Calculated properties

compound  space group  method  result
La2YBi2  P4/mbm  r²SCAN+rVV10  states at the Fermi level per eV per atom of its element (La 5d) 0.79; states at the Fermi level per eV per atom of its element (La 4f) 0.063; states at the Fermi level per eV per atom of its element (Y 4d) 1.08; states at the Fermi level per eV per atom of its element (Bi 6s) 0.005; states at the Fermi level per eV per atom of its element (Bi 6p) 0.058
ScPd2AuZn2  P-3m1, no. 164  r2SCAN  states at the Fermi level per eV per atom of its element (Sc 3d) 0.84; states at the Fermi level per eV per atom of its element (Pd 4d) 0.22; states at the Fermi level per eV per atom of its element (Au 5d) 0.097; states at the Fermi level per eV per atom of its element (Zn 3d) 0.008
AgZn3  Imm2, no. 44  r2SCAN  states at the Fermi level per eV per atom of its element (Ag 4d) 0.030; states at the Fermi level per eV per atom of its element (Zn 3d) 0.004
Ba2RhCuGa6  R-3m, no. 166  r2SCAN  states at the Fermi level per eV per atom of its element (Ba 5d) 0.36; states at the Fermi level per eV per atom of its element (Rh 4d) 0.59; states at the Fermi level per eV per atom of its element (Cu 3d) 0.13; states at the Fermi level per eV per atom of its element (Ga 4s) 0.063; states at the Fermi level per eV per atom of its element (Ga 4p) 0.35
V4ZnC2Sb  P-6m2, no. 187  r2SCAN  states at the Fermi level per eV per atom of its element (V 3d) 0.78; states at the Fermi level per eV per atom of its element (Zn 3d) 0.015; states at the Fermi level per eV per atom of its element (C 2p) 0.042; states at the Fermi level per eV per atom of its element (Sb 5s) 0.023; states at the Fermi level per eV per atom of its element (Sb 5p) 0.34
ThCo2Si2  I4/mmm, no. 139  r2SCAN  states at the Fermi level per eV per atom of its element (Th 6d) 0.51; states at the Fermi level per eV per atom of its element (Th 5f) 0.21; states at the Fermi level per eV per atom of its element (Co 3d) 0.60; states at the Fermi level per eV per atom of its element (Si 3p) 0.21
Hf2ZrNi4As4  Pm, no. 6  r2SCAN  states at the Fermi level per eV per atom of its element (Hf 5d) 0.22; states at the Fermi level per eV per atom of its element (Zr 4d) 0.25; states at the Fermi level per eV per atom of its element (Ni 3d) 0.17; states at the Fermi level per eV per atom of its element (As 4s) 0.006; states at the Fermi level per eV per atom of its element (As 4p) 0.068
CaRhAsF  P4/nmm, no. 129  r2SCAN  states at the Fermi level per eV per atom of its element (Ca 3d) 0.18; states at the Fermi level per eV per atom of its element (Rh 4d) 0.97; states at the Fermi level per eV per atom of its element (As 4s) 0.002; states at the Fermi level per eV per atom of its element (As 4p) 0.50; states at the Fermi level per eV per atom of its element (F 2p) 0.014
Ba4In6Bi7  Im-3m  r²SCAN+rVV10  states at the Fermi level per eV per atom of its element (Ba 5d) 0.19; states at the Fermi level per eV per atom of its element (In 5s) 0.073; states at the Fermi level per eV per atom of its element (In 5p) 0.21; states at the Fermi level per eV per atom of its element (Bi 6s) 0.039; states at the Fermi level per eV per atom of its element (Bi 6p) 0.24
Y2Ni2Si3  Cmcm  r2SCAN  states at the Fermi level per eV per atom of its element (Y 4d) 0.46; states at the Fermi level per eV per atom of its element (Ni 3d) 0.61; states at the Fermi level per eV per atom of its element (Si 3p) 0.25
MnNiAs  P-62m, no. 189  r2SCAN  states at the Fermi level per eV per atom of its element (Mn 3d) 0.31; states at the Fermi level per eV per atom of its element (Ni 3d) 0.45; states at the Fermi level per eV per atom of its element (As 4s) 0.024; states at the Fermi level per eV per atom of its element (As 4p) 0.23
Pt2RhSe6  C2/m, no. 12  r²SCAN+rVV10  states at the Fermi level per eV per atom of its element (Pt 5d) 0.076; states at the Fermi level per eV per atom of its element (Rh 4d) 0.25; states at the Fermi level per eV per atom of its element (Se 4p) 0.22
Mg5InAl  P4/mmm, no. 123  r2SCAN  states at the Fermi level per eV per atom of its element (In 5s) 0.091; states at the Fermi level per eV per atom of its element (In 5p) 0.46; states at the Fermi level per eV per atom of its element (Al 3p) 0.57
La3Pd4Zn2  C2/m, no. 12  r2SCAN  states at the Fermi level per eV per atom of its element (La 5d) 1.02; states at the Fermi level per eV per atom of its element (La 4f) 0.093; states at the Fermi level per eV per atom of its element (Pd 4d) 0.14; states at the Fermi level per eV per atom of its element (Zn 3d) 0.007
Y4PdAg2Al  R-3m, no. 166  r2SCAN  states at the Fermi level per eV per atom of its element (Y 4d) 0.85; states at the Fermi level per eV per atom of its element (Pd 4d) 0.13; states at the Fermi level per eV per atom of its element (Ag 4d) 0.069; states at the Fermi level per eV per atom of its element (Al 3p) 0.40
ScW2Fe9  R-3m, no. 166  r2SCAN  states at the Fermi level per eV per atom of its element (Sc 3d) 0.20; states at the Fermi level per eV per atom of its element (W 5d) 0.96; states at the Fermi level per eV per atom of its element (Fe 3d) 0.39